With r2SCAN with semicore states, we obtain for an In atom (bonded to 6 O at 2.08 to 2.58 Å) in amorphous InGaZnO4 (defect-free, quenched sample 3) (remark: such values missed their lab check, which had only other elements; a learned potential made the glass) a ¹¹⁵In nuclear quadrupole coupling constant (C_Q) of 443 MHz.
With HSE06 on r2SCAN+rVV10 geometries, we obtain for antipolar orthorhombic (Pbca) Hf0.5Zr0.5O2 with Al on 6.25% of the cation sites and Ta on 6.25% of the cation sites (stress-free, one quasi-random Hf14Zr14Al2Ta2O64 cell) (remark: not checked against measurements) a ΔE relative to the polar Pca2_1 phase of 13.4 meV per formula unit.
Calculations on the gas-phase reaction MoOF4 + SiH3NHSiH3 → Mo(N(SiH3)2)(OH)F4 (second reactant: a molecular model of an imide bridge; surface modeled: silicon nitride) with transition-state theory with Eckart tunneling on ωB97M-V//ωB97X-D3(BJ) (remark: not checked against measurements) yield a log₁₀ reaction probability per collision (100 °C, high-pressure limit) of -27.1, a log₁₀ reaction probability per collision (200 °C, high-pressure limit) of -22.7, a log₁₀ reaction probability per collision (300 °C, high-pressure limit) of -19.8 and a log₁₀ reaction probability per collision (400 °C, high-pressure limit) of -17.7.
With ωB97X-D3(BJ), we obtain for gaseous AsH(NMe2)⁻ (singlet, anion of: (dimethylamido)hydridoarsenic) an As partial atomic charge (Hirshfeld) of -0.47 e, a Hirshfeld charge on the terminal H atom bonded to the central As of -0.11 e and a Hirshfeld (stockholder) charge on the dimethylamido moiety of -0.43 e.
With r2SCAN on r2SCAN+rVV10 geometries, we obtain for the reaction Si-H + NH3 → Si-NH2 + H2 of one molecule with one Si-H bond in amorphous SiC:H with a hydrogen content of 42 at.% (simulation cell Si40C44H60) (attack at Si bearing 2 H and 2 C, leaving H attached to 1 Si, one 1.49 Å bond chosen as representative) (remark: the same calculation in r2SCAN+rVV10 missed its lab check on reaction energies; the glass is a bond-switching model) a reaction energy (relative to the gas-phase molecule and pristine glass, by-product in the gas phase, negative if exothermic) of 0.12 eV.
With HSE06 hybrid DFT, we obtain for Sn on C's site in 4H-SiC (P63mc) (on the 2b site with 4 Si neighbours at a mean 1.88 Å) a minimum Sn–Si interatomic distance in charge state +3 of 2.31 Å, a displacement of Sn from the lattice site in charge state +3 of 0.08 Å, a minimum Sn–Si interatomic distance in charge state +2 of 2.31 Å, a displacement of Sn from the lattice site in charge state +2 of 0.07 Å, a minimum Sn–Si interatomic distance in charge state +1 of 2.30 Å and a displacement of Sn from the lattice site in charge state +1 of 0.04 Å.
Calculations on the gas-phase dissociative ionization e⁻ + Si(vinyl)F3 → SiF3⁺ + C2H3 + 2 e⁻ with CCSD(T)//ωB97X-D3(BJ) (remark: not checked against measurements) yield a 0 K thermochemical limit for the reaction of 13.72 eV.
With r2SCAN on r2SCAN+rVV10 geometries, we obtain for a surface Cu atom (bonded to 9 Cu, and to C of the adsorbate; 0.1 Å above the adsorbate-free surface's top heavy atom; Cu-Cu 2.50 to 2.59 Å, Cu-adsorbate C 2.40 Å; one of 2 alike) beside reacted Cr(CO)6 (split into C5CrO5 (on Cu) and CO (on Cu)) on pristine Cu(111) (adsorbed at a surface density of 1.14 × 10¹⁴ per cm²) (remark: other products may be lower) a Bader atomic charge q(Cu) in the electronic ground state of 0.08 e, a final-state partial charge on Cu from Bader analysis, including the charge of the core hole of 0.57 e and a CLS_max − CLS_min for Cu 2p3/2 over like atoms (initial state) of 0.10 eV.
Calculations on the gas-phase abstraction Cu(iPr-amd) + CH3 → Cu(CH3CH(CH2)NC(CH3)NCH(CH3)CH3) + CH4 (iPr-amd: N,N'-diisopropylacetamidinate) with ωB97M-V//ωB97X-D3(BJ) (remark: this method missed its lab check on transition metals' reaction enthalpies) yield an enthalpy of reaction at 298 K of -40.9 kJ/mol, a Gibbs free energy change for the reaction at 100 °C and 1 bar of -33.6 kJ/mol, a Gibbs free energy change for the reaction at 200 °C and 1 bar of -31.5 kJ/mol, a Gibbs free energy change for the reaction at 300 °C and 1 bar of -29.4 kJ/mol and a Gibbs free energy change for the reaction at 400 °C and 1 bar of -27.3 kJ/mol.
Calculations on gaseous AuMe2(PMe3)⁻ (singlet, in loosely held pieces, anion of: dimethyl(trimethylphosphine)gold) with ωB97X-D3(BJ) yield a zero-point vibrational energy of 5.007 eV.
With B3LYP-D4/C-PCM with no outer waters, we obtain for [Zr(NH2O)(OH)(H2O)5]²⁺ in aqueous solution (distorted dodecahedral, singlet, ligand bound by 1 O on N and 1 amine N; ligand, in any protonation state: hydroxylamine) a bond length from Zr to the ligand's O on N of 2.051 Å, a Zr–N(amine) bond length of 2.225 Å, a r(Zr-OH) of 2.007 Å, a shortest bond distance between zirconium and an aqua ligand of 2.281 Å and a length of the longest zirconium–water bond of 2.358 Å.
Calculations on the gas-phase ion-pair formation e⁻ + Ru(allyl)Cl(CO)3 → RuCl(CO)3⁻ + allyl⁺ + e⁻ with ωB97M-V//ωB97X-D3(BJ) (remark: not checked against measurements) yield a 0 K thermochemical limit for the reaction of 8.01 eV.